{"formula": "NiO15Te7", "sg": "P1", "case": "(001) slab", "xc": "r²SCAN+rVV10", "surface energy [J/m²]": 0.25}
{"formula": "CrMoF6", "sg": "R-3", "case": "(01-12) surface", "xc": "r²SCAN+U", "surface energy [J/m²]": 0.94}